First-principles data

rhombohedral Ca2HgO3 (space group R-3m, #166) / DFT (PBEsol) / elastic stiffness c13 60.91 GPa / elastic stiffness c33 244.5 GPa / elastic stiffness c44 2.22 GPa / Voigt-Reuss-Hill Poisson ratio ν_VRH 0.407
tetragonal CrFe4 (space group I4/mmm, #139) / DFT (PBEsol) / elastic stiffness c13 180.2 GPa / elastic stiffness c33 311.0 GPa / elastic stiffness c44 138.9 GPa / largest atomic spin magnetic moment 2.379 Bohr magnetons / Voigt-Reuss-Hill Poisson ratio ν_VRH 0.300 / polycrystalline longitudinal elastic wave velocity vl 6.569 km s⁻¹
trigonal NiRhAl2 (space group P3m1, #156) / DFT (PBEsol) / elastic stiffness c13 91.73 GPa / elastic stiffness c33 325.1 GPa / elastic stiffness c44 50.92 GPa / ħω_p (directional average) 4.972 eV / Drude ħω_p (ab-plane component) 5.603 eV / unscreened plasma frequency along c 3.373 eV
InAl5N4As2 (space group R3) / DFT (PBEsol) / elastic stiffness c13 52.06 GPa / elastic stiffness c33 167.8 GPa / elastic stiffness c44 25.74 GPa / Voigt-Reuss-Hill Poisson ratio ν_VRH 0.318 / polycrystalline longitudinal elastic wave velocity vl 6.326 km s⁻¹ / shear sound speed (polycrystalline) 3.266 km s⁻¹